* AlN(0001), with NH2 on three in four of the top Al atoms and NH3 on the rest, reaction N-H* + Mo(NMe2)4 → N-Mo(NMe2)3* + HNMe2 (Mo(NMe2)4 = tetrakis(dimethylamido)molybdenum), 1.00 nm² cell: optB88-vdW//r2SCAN+rVV10 (remark: r2SCAN+rVV10 missed its lab check on barriers; a lower path may exist; crowded by its periodic images; its electronic state is in doubt; the polar slab has an unscreened field) activation energy from the adsorbed state 1.53 eV, apparent barrier (transition state vs. separated reactants) 0.68 eV
* GaN (000-1) surface, 2×2, Ga adatoms, otherwise adsorbate-free, reaction In(CH3)3(g) → In(CH3)2* + CH3* (dissociative adsorption; In(CH3)2 goes to the N rest atom and CH3 to the Ga adatom) at an adatom and the nearest rest atom (bare Ga and bare N), surface cell area 1.05 nm²: r2SCAN+rVV10 (remark: this method missed its lab check on barriers; no saddle was found) barrier height with respect to the start of the path 0.00 eV
* a-Al2O3 (7.2 OH/nm²), reaction Hacac → acac* + H* (by O-H scission; Hacac = acetylacetone (enol)), 1.11 nm² surface unit cell: ωB97M-V//r2SCAN+rVV10 (remark: r2SCAN+rVV10 missed its lab check on barriers; a lower path may exist; one patch of a glass that a learned potential made; the slab has a lower form) activation energy from the adsorbed state 1.13 eV, apparent barrier (transition state vs. separated reactants) -0.37 eV
* unpassivated, adsorbate-free Ge(001) surface, 2×1, reaction AsH3(g) → AsH2* + H* (dissociative adsorption; AsH2 goes to the Ge atom and H to the Sn atom) at neighbouring atoms of two dimers in one row (bare Ge and bare Sn), surface cell area 2.56 nm²: HSE06-D3(BJ)//r2SCAN+rVV10 (remark: r2SCAN+rVV10 missed its lab check on barriers; the adsorbed state is at another site) activation barrier relative to the adsorbed state 0.76 eV
* glassy AlF3, ligand transfer F* + Si(CH3)4 → CH3* + SiF(CH3)3, which hands CH3 to a top Al atom (originally bonded to 5 F), surface unit cell of 1.39 nm²: RPBE//r2SCAN+rVV10 (remark: r2SCAN+rVV10 missed its lab check on barriers; a lower path may exist; one site of one small amorphous model) activation barrier relative to the adsorbed state 2.07 eV, energy of the transition state relative to the isolated reactants 2.07 eV, barrier for the reverse step, starting from the adsorbed products 1.34 eV
* (2×1) Si(100) with one chlorine atom chemisorbed on each atom of the surface dimers, etch step (*Ge)(*Si)(*SiCl)SiCl + HCl(g) → (*Si)(*SiCl)SiCl2 + *GeH (HCl breaking the Si-Ge back bond; Ge in place of one of the site's Si neighbours), 1.18 nm² supercell: r2SCAN+rVV10 (remark: this method missed its lab check on barriers) activation barrier relative to the adsorbed reactants 1.68 eV, E(TS) − E(separated reactants) 1.51 eV, ΔE‡_rev 1.23 eV, overall activation energy (maximum energy increase from any state to any subsequent state) 1.68 eV
* clean tungsten (110) surface, reaction SiMe2(nOct)(NMe2) → C12H28NSi* + H* (by C-H scission; SiMe2(nOct)(NMe2) = (dimethylamino)dimethyl(octyl)silane), 1.48 nm² surface unit cell: optB88-vdW//r2SCAN+rVV10 (remark: r2SCAN+rVV10 missed its lab check on barriers; crowded by its periodic images) activation energy from the adsorbed state 0.42 eV, apparent barrier (transition state vs. separated reactants) -1.64 eV
* six-coordinated surface site of GaF3(01-12), ligand transfer F* + AlCl(CH3)2 → Cl* + AlF(CH3)2, which hands Cl to a top Ga atom (originally bonded to 6 F), surface unit cell of 2.01 nm²: r2SCAN+rVV10 (remark: this method missed its lab check on barriers; a higher saddle may lie on the way; a lower path may exist) reaction barrier with respect to the path's starting point 0.99 eV, energy of the transition state relative to the isolated reactants -1.35 eV, barrier for the reverse step, starting from the adsorbed products 1.74 eV, overall activation energy with desorption included, taken as the largest climb from any state to a later one 2.66 eV
* NiAl(110) with a terrace Cl coverage of 4.3 nm⁻², etch step *AlCl + *Cl → AlCl2(g) (the Al is an adatom, and takes Cl from the terrace), surface unit cell of 0.92 nm²: rev-vdW-DF2//r2SCAN+rVV10 (remark: not checked against measurements; a higher saddle may lie on the way) activation barrier 0.04 eV, barrier for the reverse step, starting from the adsorbed products 0.51 eV
* hydroxylated monoclinic HfO2(-111), with 2.3 terminal OH and 2.3 bridging OH per nm², reaction O-MoO2Cl* + H2O → O-MoO2(OH)* + HCl (co-reactant's ligand exchange; following O-H* + MoO2Cl2 → O-MoO2Cl* + HCl; the grafted Mo is bonded to two O of the surface), 1.31 nm² cell: rev-vdW-DF2//r2SCAN+rVV10 (remark: r2SCAN+rVV10 missed its lab check on barriers; a higher saddle may lie on the way; the barrier may be largely the molecule's release from another site) activation barrier relative to the adsorbed state 1.65 eV, apparent activation energy (TS relative to the separated reactants) 0.37 eV, ΔE‡_rev (adsorbed products) 0.33 eV
* α-cristobalite SiO2(101) slab terminated with NH2 at 4.9 groups/nm², reaction N-H* + MoCl5 → N-MoCl4* + HCl, 1.63 nm² surface unit cell: HSE06-D3(BJ)//r2SCAN+rVV10 (remark: r2SCAN+rVV10 missed its lab check on barriers; the slab has a lower form; the surface is metastable, as it has a lower form) activation energy from the adsorbed state 0.46 eV, apparent barrier (transition state vs. separated reactants) -1.24 eV
* Rh(111) with 6.0 Cl/nm² on the terrace, etch step *RhCl2 + *Cl → RhCl3(g) (the Rh is an adatom, and takes Cl from the terrace), surface unit cell of 0.99 nm²: r2SCAN+rVV10 (remark: not checked against measurements; another form of the site takes a further ligand with no barrier; its electronic state is in doubt; r2SCAN+rVV10's magnetism here may be an artefact) activation barrier 0.24 eV, barrier for the reverse step, starting from the adsorbed products 0.29 eV